Simulation summary

Calculations on a Ga atom (neighbours O at 1.81 and 1.89 Å; H at 1.58 and 1.62 Å; nearest metal Ga at 3.03 Å; 1.58 Å from the defect) at an O vacancy holding two H (charge 0; as two H on metals; the missing O was bonded to 2 In, 1 Ga and 1 Zn; nearest metals In at 1.8 Å, Ga at 2.1 Å, Zn at 2.4 Å, In at 2.4 Å and In at 3.4 Å) in amorphous In-Ga-Zn oxide (In:Ga:Zn = 2:3:1) with HSE06 ΔSCF on r2SCAN geometries (remark: not checked against measurements; a learned potential made the glass) yield a core-electron binding energy shift ΔCEBE of Ga 2p from the Ga mean in the defect-free film of -0.12 eV.
With HSE06 ΔSCF on r2SCAN geometries, we obtain for the gallium–fluorine complex (Ga_Hf–F_O) in HZO (space group Pc) (polar orthorhombic phase, Hf and Zr in alternate (001) planes, charge 0, on the O site with 2 Hf at 2.04 to 2.13 Å and 1 Zr at 2.17 Å, atom: Ga with 6 O at 1.91 to 2.44 Å and 1 F at 2.42 Å, part of the defect) (remark: such values missed their lab check, which had only other elements) a ΔE_B(Ga 2p) relative to Ga_Hf (q = -1) of 0.31 eV.
With HSE06 ΔSCF on r2SCAN geometries, we obtain for interstitial As in zinc-blende GaAs (space group F-43m) (charge -1, atom: Ga with 4 As at 2.34 to 2.49 Å, 2.3 Å from the defect) (remark: such values missed their lab check, which had only other elements; one k-point can split like atoms by about 0.3 eV) a Ga 2p core-level shift (CLS) referenced to the ideal bulk crystal of -0.59 eV.
With LAK ΔSCF on r2SCAN geometries, we obtain for a Ga atom (neighbours O at 1.80, 1.82 and 1.91 Å; H at 1.63 Å; nearest metal Zn at 3.13 Å; 1.63 Å from the defect) at an O vacancy holding two H (charge 0; as two H on metals; the missing O was bonded to 2 Ga and 1 Zn; nearest metals Zn at 1.8 Å, Ga at 2.0 Å, Ga at 2.2 Å, In at 3.6 Å and Zn at 3.7 Å) in amorphous InGaZnO4 (cooled at 270 K/ps) (remark: not checked against measurements; a learned potential made the glass; includes a lasting rearrangement of the glass) a core-electron binding energy shift ΔCEBE of Ga 2p from the Ga mean in the defect-free film of 0.03 eV.
Calculations on a Ga atom (with a share of the trapped electrons; neighbours O at 1.89, 1.91 and 1.94 Å; nearest metal Zn at 2.93 Å; 2.48 Å from the defect) at interstitial H (charge -1; as a hydroxyl; nearest metals Ga at 2.5 Å, In at 2.5 Å, In at 2.6 Å, In at 2.7 Å and Zn at 2.8 Å) in amorphous 1:1:4 indium-gallium-zinc oxide with HSE06 ΔSCF on r2SCAN geometries (remark: not checked against measurements; a learned potential made the glass; it may ionize in a larger cell; metals trap two of the electrons, and in HSE06 such forms are almost never as stable as charge +1; includes a lasting rearrangement of the glass; without the cell's charged background, about 0.2 eV higher per unit of positive charge) yield a core-electron binding energy shift ΔCEBE of Ga 2p from the Ga mean in the defect-free film of -1.37 eV.
With HSE06 ΔSCF on r2SCAN geometries, we obtain for a Ga atom (neighbours O at 1.87, 1.91, 1.98, 1.99 and 2.02 Å; nearest metal Ga at 3.03 Å) in In-Ga-O in the amorphous phase (In:Ga at. ratio 3:1) (defect-free, quenched sample 1) (remark: not checked against measurements; a learned potential made the glass) a core-electron binding energy shift ΔCEBE of Ga 2p from the Ga mean in the defect-free film of -0.19 eV.
With LAK ΔSCF on r2SCAN geometries, we obtain for a Ga atom (with a share of the trapped electrons; neighbours O at 1.85, 1.85 and 1.97 Å; nearest metal Ga at 2.51 Å; 1.62 Å from the defect) at an O vacancy (charge 0; the missing O was bonded to 3 Ga; nearest metals Ga at 1.4 Å, Ga at 1.6 Å, Ga at 2.1 Å, Ga at 2.8 Å and Ga at 3.4 Å) in amorphous 1:4:1 indium-gallium-zinc oxide (remark: not checked against measurements; a learned potential made the glass) a core-electron binding energy shift ΔCEBE of Ga 2p from the Ga mean in the defect-free film of -0.98 eV.
Calculations on a substitutional lithium impurity at the gallium site in β-gallium oxide (charge -2, on the Ga site with 6 O at 1.94 to 2.07 Å, atom: Ga with 6 O at 1.87 to 2.16 Å, 3.0 Å from the defect) with HSE06 ΔSCF on r2SCAN geometries (remark: such values missed their lab check, which had only other elements) yield a Ga 2p BE shift referenced to the same crystallographic site in the pristine host of -1.00 eV and a Ga 2p core-level binding energy shift relative to the average over Ga sites in the perfect crystal of -1.05 eV.
Calculations on a Ga atom (with a share of the trapped electrons; neighbours O at 1.88, 1.92 and 2.06 Å; nearest metal Ga at 2.61 Å; 1.63 Å from the defect) at an O vacancy (charge 0; the missing O was bonded to 3 Ga; nearest metals Ga at 1.6 Å, Ga at 1.8 Å, Ga at 2.4 Å, Zn at 2.7 Å and Ga at 3.5 Å) in amorphous 1:2:1 indium-gallium-zinc oxide with r2SCAN ΔSCF (remark: not checked against measurements; a learned potential made the glass) yield a core-electron binding energy shift ΔCEBE of Ga 2p from the Ga mean in the defect-free film of -0.03 eV.
Calculations on a Ga atom (neighbours O at 1.79, 1.82, 1.83 and 1.92 Å; nearest metal Zn at 2.89 Å) in amorphous In-Ga-Zn oxide (In:Ga:Zn = 2:2:1) (defect-free, quenched sample 2) with LAK ΔSCF on r2SCAN geometries (remark: not checked against measurements; a learned potential made the glass) yield a core-electron binding energy shift ΔCEBE of Ga 2p from the Ga mean in the defect-free film of -0.14 eV.
Calculations on a Ga atom (neighbours O at 1.85, 1.91 and 1.91 Å; H at 1.60 Å; nearest metal Zn at 2.84 Å; 1.6 Å from the defect) at an O vacancy holding one H (charge +1; as H on metal; the missing O was bonded to 1 Ga and 3 Zn; nearest metals Ga at 1.7 Å, Zn at 2.1 Å, Zn at 2.4 Å, Zn at 2.8 Å and Zn at 3.3 Å) in amorphous 1:3:6 indium-gallium-zinc oxide with r2SCAN ΔSCF (remark: not checked against measurements; a learned potential made the glass; without the cell's charged background, about 0.2 eV higher per unit of positive charge) yield a core-electron binding energy shift ΔCEBE of Ga 2p from the Ga mean in the defect-free film of 0.41 eV.
With LAK ΔSCF on r2SCAN geometries, we obtain for a Ga atom (neighbours O at 1.86, 1.89 and 1.90 Å; H at 1.60 Å; nearest metal Ga at 2.99 Å; 1.6 Å from the defect) at interstitial H (charge -1; as H on metal; nearest metals Ga at 1.6 Å, Ga at 2.1 Å, Zn at 2.9 Å, Ga at 3.2 Å and Ga at 3.2 Å) in amorphous 2:1:2 indium-gallium-zinc oxide (remark: not checked against measurements; a learned potential made the glass; usually not the lowest form at this charge; without the cell's charged background, about 0.2 eV higher per unit of positive charge) a core-electron binding energy shift ΔCEBE of Ga 2p from the Ga mean in the defect-free film of -0.05 eV.
Calculations on a Ga atom (neighbours O at 1.77, 1.78 and 1.79 Å; nearest metal Zn at 3.07 Å; 2.04 Å from the defect) at an O vacancy (charge +2; the missing O was bonded to 1 Ga and 2 Zn; nearest metals Zn at 2.0 Å, Ga at 2.0 Å, Zn at 2.5 Å, Zn at 3.2 Å and Ga at 3.2 Å) in Ga-Zn-O in the amorphous phase (Ga:Zn at. ratio 1:5) with r2SCAN ΔSCF (remark: not checked against measurements; a learned potential made the glass; without the cell's charged background, about 0.2 eV higher per unit of positive charge) yield a core-electron binding energy shift ΔCEBE of Ga 2p from the Ga mean in the defect-free film of 1.20 eV.
With PBEsol ΔSCF on r2SCAN geometries, we obtain for a substitutional silicon impurity at the gallium site in hexagonal gallium nitride (charge +1, atom: Ga with 4 N at 1.94 to 2.01 Å, 3.2 Å from the defect) (remark: such values missed their lab check, which had only other elements) a Ga 2p core-level shift (CLS) referenced to the ideal bulk crystal of 0.52 eV.
Calculations on the hydrogen–gallium complex (H_i–Ga_Si) in alpha-quartz silica (space group P3221) (charge 0, atom: Ga with 4 O at 1.77 to 1.99 Å, part of the defect) with r2SCAN ΔSCF (remark: such values missed their lab check, which had only other elements) yield a ΔE_B(Ga 2p) relative to Ga_Si (q = -1) of 1.75 eV, a Ga 2p BE shift due to initial-state effects, relative to the Ga-on-Si defect at q = -1 of 1.75 eV and a final-state relaxation contribution to the Ga 2p BE shift (reference: Ga on the Si sublattice at charge -1) of 0.00 eV.
With HSE06 ΔSCF, we obtain for a Ga atom (bonded to 1 H at 1.53 Å and 3 N at 1.96 to 1.99 Å; 0.7 Å into the GaN from the interface at the Ga face (0001) of GaN) in a stack of SiO2 on polar GaN surfaces (remark: atoms' shifts narrowly missed their lab check; one small model of the interface) a Ga 2p core-level shift with respect to the mean binding energy in the GaN interior of -0.45 eV.